Computed values

Calculations on GdAg7V8F48 [C2/m] with r²SCAN (remark: the magnetic order is undecided) yield a largest local moment of 6.85 μ_B, a spontaneous magnetization of 0.11 T and a FM stabilisation energy against the most favourable competing order of 1 meV per magnetic atom. Calculations on CsPmO2 [P63/mmc] with r²SCAN (remark: 4f levels left out) yield a computed E$_{g}$ of 3.37 eV. Calculations on tetragonal Fe$_{2}$Co [I4/mmm, #139] with r²SCAN yield a net spin moment of 2.48 μB/atom. With r²SCAN, we obtain for BaTb2Ir6 [P-3m1] a shear modulus of 48 GPa and a modulus of elasticity in tension of 131 GPa. With r²SCAN, we obtain for trigonal RbHf$_{2}$Ti$_{3}$C$_{4}$O$_{2}$ [P$\bar{3}$m1, #164] a bulk modulus K of 188 GPa. With r2SCAN+rVV10, we obtain for rhombohedral BaPtAl [R$\bar{3}$m, #166] (remark: the magnetic order is undecided) a net spin moment of 0.07 μB/atom. Calculations on cubic Sr$_{4}$Al$_{6}$O$_{12}$Se [I$\bar{4}$3m, #217] with HSE06 yield an average volume per atom of 17.6 Å³/atom. With r2SCAN+rVV10, we obtain for monoclinic In$_{3}$AsSe$_{3}$ [Cm, #8] a ΔE$_{f}$ of -0.57 eV per atom. With r²SCAN, we obtain for tetragonal silver zinc tin sulfide [I$\bar{4}$2m, #121] a bulk modulus K of 62 GPa. Calculations on orthorhombic BiAuO$_{3}$ [Pbcm, #57] with the study of doping limits (r2SCAN, against HSE06's band edges) yield a p-type doping limit relative to the valence band maximum of -1.08 eV and an E$_{C}$ − E$_{F}$ at the n-type doping limit of 0.86 eV. With r²SCAN, we obtain for tetragonal Ni$_{7}$Pt$_{4}$Te [I4/mmm, #139] a ΔE$_{f}$ of -0.10 eV per atom. Calculations on the (041) surface plane of SmCo2RuB2 [Cmmm] with r²SCAN yield a vacuum work function of 3.71 eV. Calculations on a tetragonal Ag$_{8}$PbMg$_{16}$HgGa$_{6}$S$_{32}$(201) slab [P$\bar{4}$2m, #111] with r²SCAN yield a surface formation energy of 0.61 J/m2. Calculations on a MgCu2-type ZrZn$_{2}$(211) slab with r²SCAN yield a surface formation energy of 1.73 J/m2. Calculations on an orthorhombic Ni$_{23}$Ge$_{6}$Se$_{4}$(010) slab [C222, #21] with r2SCAN+rVV10 yield a surface formation energy of 0.38 J/m2. With r2SCAN+rVV10, we obtain for tetragonal Ta$_{35}$AgTe$_{5}$Se$_{5}$ [P4, #75] a bulk modulus K of 95 GPa.